Simulation summary

When W3Ti (Pm-3n) is calculated with PET-OMAD-S (machine-learned potential), the Voigt–Reuss–Hill shear modulus is 124.4 GPa, the Young's modulus (Voigt–Reuss–Hill average) is 320.3 GPa, the stiffness matrix element C11 is 489.3 GPa, the stiffness matrix element C12 is 131.1 GPa, the stiffness matrix element C44 is 97.16 GPa and the ν (Hill average) is 0.287.
When Sr2IrGe (R3m) is calculated with SevenNet-0 (machine-learned potential), the Voigt–Reuss–Hill shear modulus is 4.14 GPa, the Young's modulus (Voigt–Reuss–Hill average) is 11.41 GPa, the stiffness matrix element C11 is 57.71 GPa, the stiffness matrix element C12 is 43.13 GPa, the stiffness matrix element C13 is 1.93 GPa and the stiffness matrix element C33 is 7.60 GPa.
When Ti4GaPb (P-6m2) is calculated with hybrid DFT (HSE06), the Voigt–Reuss–Hill shear modulus is 64.28 GPa, the Young's modulus (Voigt–Reuss–Hill average) is 164.9 GPa, the stiffness matrix element C11 is 221.0 GPa, the stiffness matrix element C12 is 121.9 GPa, the stiffness matrix element C13 is 50.31 GPa and the stiffness matrix element C33 is 252.3 GPa.
We ran Stillinger-Weber (force field) on Hg3Zn3Se4Te2 (Cm) and found that its Voigt–Reuss–Hill shear modulus is 22.82 GPa, its Young's modulus (Voigt–Reuss–Hill average) is 60.54 GPa, its ν (Hill average) is 0.327, its polycrystalline longitudinal elastic wave velocity vl is 3.569 km s⁻¹, its transverse elastic wave velocity in the polycrystal is 1.811 km s⁻¹ and its ΘD (elastic) is 200.9 K.
We ran PET-MAD-S 1.6+D3(BJ) (machine-learned potential) on Be2Zn3CdSe2S2Te2 (P1) and found that its Voigt–Reuss–Hill shear modulus is 32.12 GPa, its Young's modulus (Voigt–Reuss–Hill average) is 82.39 GPa, its ω_max(Γ) of the simulation cell is 507.8 cm-1, its E_mix (ref. Be2Zn3CdSe4Te2 and Be2Zn3CdS4Te2, both P1) is 12.64 meV per atom, its ν (Hill average) is 0.282 and its polycrystalline longitudinal elastic wave velocity vl is 4.561 km s⁻¹.
We ran PET-OMat-S (machine-learned potential) on TaMo4W (Amm2) and found that its Voigt–Reuss–Hill shear modulus is 108.3 GPa, its Young's modulus (Voigt–Reuss–Hill average) is 283.8 GPa, its ω_max(Γ) of the simulation cell is 244.3 cm-1, its E_mix (ref. Ta5W and Mo5W, both Cmmm) is -81.51 meV per atom, its ν (Hill average) is 0.311 and its polycrystalline longitudinal elastic wave velocity vl is 5.553 km s⁻¹.
When RbCaCO3F (P-6m2) is calculated with DFT (LDA), the Voigt–Reuss–Hill shear modulus is 30.12 GPa, the Young's modulus (Voigt–Reuss–Hill average) is 78.55 GPa, the stiffness matrix element C11 is 116.2 GPa, the stiffness matrix element C12 is 39.81 GPa and the stiffness matrix element C13 is 40.29 GPa.
When Hf2AlSi2 (Immm) is calculated with PET-MAD-S 1.6 (machine-learned potential), the Voigt–Reuss–Hill shear modulus is 87.75 GPa, the Young's modulus (Voigt–Reuss–Hill average) is 216.2 GPa, the ν (Hill average) is 0.232, the polycrystalline longitudinal elastic wave velocity vl is 5.326 km s⁻¹, the transverse elastic wave velocity in the polycrystal is 3.146 km s⁻¹ and the ΘD (elastic) is 407.7 K.
We ran PET-OMat-S (machine-learned potential) on HfAuIn (F-43m) and found that its Voigt–Reuss–Hill shear modulus is 49.26 GPa, its Young's modulus (Voigt–Reuss–Hill average) is 129.1 GPa, its stiffness matrix element C11 is 165.7 GPa, its stiffness matrix element C12 is 86.87 GPa, its stiffness matrix element C44 is 57.18 GPa and its ν (Hill average) is 0.310.
When Au2S (Pn-3m) (2 GPa) is calculated with DFT (PBEsol), the Voigt–Reuss–Hill shear modulus is 1.32 GPa, the Young's modulus (Voigt–Reuss–Hill average) is 3.94 GPa, the stiffness matrix element C11 is 93.82 GPa, the stiffness matrix element C12 is 91.26 GPa and the stiffness matrix element C44 is 1.35 GPa.
When MoCo8 (I4/mmm) is calculated with PET-OMat-S (machine-learned potential), the Voigt–Reuss–Hill shear modulus is 95.93 GPa, the Young's modulus (Voigt–Reuss–Hill average) is 243.7 GPa, the stiffness matrix element C11 is 338.2 GPa, the stiffness matrix element C12 is 46.80 GPa, the stiffness matrix element C13 is 141.8 GPa and the stiffness matrix element C33 is 252.2 GPa.
We ran Stillinger-Weber (force field) on CdHgZn3S5 (R3m) and found that its Voigt–Reuss–Hill shear modulus is 31.70 GPa, its Young's modulus (Voigt–Reuss–Hill average) is 84.49 GPa, its stiffness matrix element C11 is 134.6 GPa, its stiffness matrix element C12 is 61.52 GPa, its stiffness matrix element C13 is 58.44 GPa and its stiffness matrix element C33 is 130.8 GPa.
When Co4Pd5 (I4/mmm) is calculated with MACE-MPA-0 (machine-learned potential), the Voigt–Reuss–Hill shear modulus is 69.74 GPa, the Young's modulus (Voigt–Reuss–Hill average) is 184.5 GPa, the stiffness matrix element C11 is 271.4 GPa, the stiffness matrix element C12 is 87.14 GPa, the stiffness matrix element C13 is 156.4 GPa and the stiffness matrix element C33 is 223.1 GPa.
When CuAu-ordered InCuS2 is calculated with optB88-vdW, the Voigt–Reuss–Hill shear modulus is 22.94 GPa, the Young's modulus (Voigt–Reuss–Hill average) is 61.57 GPa, the ω_max(Γ) of the simulation cell is 304.2 cm-1, the ν (Hill average) is 0.342, the polycrystalline longitudinal elastic wave velocity vl is 4.580 km s⁻¹ and the transverse elastic wave velocity in the polycrystal is 2.245 km s⁻¹.
We ran MACE-MPA-0 (machine-learned potential) on NbMo4Pt2Rh (P-4m2) and found that its Voigt–Reuss–Hill shear modulus is 60.00 GPa, its Young's modulus (Voigt–Reuss–Hill average) is 165.7 GPa, its stiffness matrix element C11 is 381.4 GPa, its stiffness matrix element C12 is 160.9 GPa, its stiffness matrix element C13 is 153.4 GPa and its stiffness matrix element C33 is 381.9 GPa.
When MgHg2Te3 (Cmc21) is calculated with PET-OMAD-S (machine-learned potential), the Voigt–Reuss–Hill shear modulus is 10.20 GPa, the Young's modulus (Voigt–Reuss–Hill average) is 28.08 GPa, the ν (Hill average) is 0.376, the polycrystalline longitudinal elastic wave velocity vl is 2.799 km s⁻¹, the transverse elastic wave velocity in the polycrystal is 1.248 km s⁻¹ and the ΘD (elastic) is 129.2 K.
We ran DFT (PBEsol) on CsAlC2O6 (R-3) and found that its Voigt–Reuss–Hill shear modulus is 32.34 GPa, its Young's modulus (Voigt–Reuss–Hill average) is 82.82 GPa, its stiffness matrix element C11 is 163.2 GPa, its stiffness matrix element C12 is 27.64 GPa, its stiffness matrix element C13 is 37.33 GPa and its stiffness matrix element C33 is 71.65 GPa.
We ran PET-MAD-S 1.6 (machine-learned potential) on KBaSF (P4/nmm) and found that its Voigt–Reuss–Hill shear modulus is 16.51 GPa, its Young's modulus (Voigt–Reuss–Hill average) is 42.75 GPa, its stiffness matrix element C11 is 66.82 GPa, its stiffness matrix element C12 is 11.81 GPa, its stiffness matrix element C13 is 24.73 GPa and its stiffness matrix element C33 is 56.00 GPa.
We ran MACE-MPA-0 (machine-learned potential) on NaTlSSe (I212121) (remark: doubtful: it relaxed to a cell whose proportions differ from the given one's by over 8%) and found that its Voigt–Reuss–Hill shear modulus is 7.30 GPa, its Young's modulus (Voigt–Reuss–Hill average) is 19.97 GPa, its ν (Hill average) is 0.368, its polycrystalline longitudinal elastic wave velocity vl is 2.797 km s⁻¹, its transverse elastic wave velocity in the polycrystal is 1.277 km s⁻¹ and its ΘD (elastic) is 135.8 K.
When ZnCd3S2Te2 (Cm) is calculated with DFT (PBEsol), the Voigt–Reuss–Hill shear modulus is 17.51 GPa, the Young's modulus (Voigt–Reuss–Hill average) is 47.21 GPa, the ν (Hill average) is 0.348, the polycrystalline longitudinal elastic wave velocity vl is 3.707 km s⁻¹ and the transverse elastic wave velocity in the polycrystal is 1.790 km s⁻¹.
When Sr2Y2O5 (C2/m) is calculated with DFT (PBEsol), the Voigt–Reuss–Hill shear modulus is 52.57 GPa, the Young's modulus (Voigt–Reuss–Hill average) is 137.1 GPa, the ν (Hill average) is 0.304, the polycrystalline longitudinal elastic wave velocity vl is 6.057 km s⁻¹ and the transverse elastic wave velocity in the polycrystal is 3.216 km s⁻¹.
When ordered In0.8Al0.2P0.2Sb0.8 (I-4m2) is calculated with PET-OMAD-S (machine-learned potential), the Voigt–Reuss–Hill shear modulus is 22.18 GPa, the Young's modulus (Voigt–Reuss–Hill average) is 57.27 GPa, the stiffness matrix element C11 is 80.28 GPa, the stiffness matrix element C12 is 20.23 GPa, the stiffness matrix element C13 is 36.27 GPa and the stiffness matrix element C33 is 65.20 GPa.
We ran SevenNet-0 (machine-learned potential) on HfAuZn4 (P6/mmm) and found that its Voigt–Reuss–Hill shear modulus is 23.00 GPa, its Young's modulus (Voigt–Reuss–Hill average) is 64.89 GPa, its stiffness matrix element C11 is 176.9 GPa, its stiffness matrix element C12 is 106.7 GPa, its stiffness matrix element C13 is 85.02 GPa and its stiffness matrix element C33 is 180.8 GPa.
We ran Stillinger-Weber (force field) on Cd3Hg3S4Se2 (P3m1) and found that its Voigt–Reuss–Hill shear modulus is 29.27 GPa, its Young's modulus (Voigt–Reuss–Hill average) is 75.41 GPa, its stiffness matrix element C11 is 100.6 GPa, its stiffness matrix element C12 is 39.76 GPa, its stiffness matrix element C13 is 36.78 GPa and its stiffness matrix element C33 is 106.1 GPa.